Simulation summary

## Pb$_{2}$ZrSnO$_{6}$ (lead zirconium tin oxide) (space group Pmm2), +2% biaxial strain parallel to (001)
TASK results
remark: doubtful
directionally averaged hole effective mass (harmonic mean): 1.783 m₀

## paraelectric LiNbO3 (space group R-3c)
r2SCANh results
computed lowest direct band-gap energy E$_{dir}$: 3.920 eV
experiment: LiNbO3 (R3c): smallest direct gap = 4.0 eV (single crystal, 298 K, direct transition)

## RhPdBi intermetallic (space group P4/nmm)
PBEsol results
computed band gap: 0.0 eV

## Se$_{2}$S (space group P2$_{1}$), pressurized to 8 GPa
GLLB-SC results
remark: doubtful
directionally averaged hole effective mass (harmonic mean): 0.194 m₀